r2SCAN+rVV10 gives the reaction P=O + H2 → P(H)-OH of one molecule with one P=O bond in borophosphosilicate glass with a 3:2:14 molar ratio of boron to phosphorus to silicon (model composition Si₂₈B₆P₄O₇₅) (at a representative 1.45 Å P=O bond, attack at the P of the PO₄ unit with bonds of 1.45, 1.56, 1.56 and 1.58 Å, double-bond O linked to 1 P) (remark: barely checked against measurements; the glass is a bond-switching model; probably about 0.2 eV too low, to judge by coupled cluster on molecules) a transition-state energy (relative to the free gas and the empty glass) of 2.15 eV and an activation barrier (from the molecule's lowest state beside the bond) of 1.88 eV.
ωB97M-V//r2SCAN+rVV10 predicts that the reaction O-Ta(NMe2)4* + OH → O-Ta(NMe2)3(OH)* + NMe2 (ligand's substitution by a radical; following O-H* + Ta(NMe2)5 → O-Ta(NMe2)4* + HNMe2; the grafted Ta is bonded to one O of the surface) on low-cristobalite SiO₂(101) with 4.9 single silanol groups per square nanometre (in-plane supercell area 1.63 nm²) (remark: not checked against measurements; a lower path may exist; the saddle may be that of another motion) has a transition-state energy (relative to the separated reactants) of -1.79 eV and a reverse barrier (from an intermediate) of 0.22 eV.
r2SCAN on r2SCAN+rVV10 geometries gives the reaction Ge-Ge + HF → Ge-F + H-Ge of one molecule with one Ge-Ge bond in amorphous GeSe (at one 2.5 Å bond picked as typical, with the attacked Ge bonded to 2 Se and 2 Ge, and the leaving Ge to 2 Se and 2 Ge at angles of 92°, 99° and 144° to the bond) (remark: barely checked against measurements; a learned potential made the glass; probably about 0.2 eV too low, to judge by coupled cluster on molecules) a transition-state energy (relative to the free gas and the empty glass) of 1.67 eV and an activation barrier (from the molecule's lowest state beside the bond) of 2.03 eV.
r2SCAN on r2SCAN+rVV10 geometries predicts that the reaction Sr-O + H2 → Sr-H + H-O of one molecule with one Sr-O bond in glassy SrTiO₃ (mean of representative bonds, n = 3) (remark: barely checked against measurements; a learned potential made the glass; probably about 0.2 eV too low, to judge by coupled cluster on molecules; the search is unsure in glasses with a metal; reducing the cations instead may be far more favourable; many such bonds gave no path; at some sites the attacked bond doesn't fully break) has a transition-state energy (relative to the free gas and the empty glass) of 1.77 eV.
r2SCAN+rVV10 gives the reaction Si-CH3 + CH3OH → Si-OCH3 + CH4 of one molecule with one Si-CH3 bond in Si₂₇C₁₈O₄₅H₅₄ model of porous organosilicate glass (SiCOH) with two methyls for every three silicon atoms (attack on Si bonded to 3 O and 1 C, cleaving one 1.84 Å bond to C that carries 3 H and 1 Si, at 111°, 111° and 112° to that bond, site chosen for low TS energy) (remark: barely checked against measurements; the glass is a bond-switching model; probably about 0.2 eV too low, to judge by coupled cluster on molecules) a transition-state energy (relative to the free gas and the empty glass) of 1.47 eV and an activation barrier (from the molecule's lowest state beside the bond) of 2.04 eV.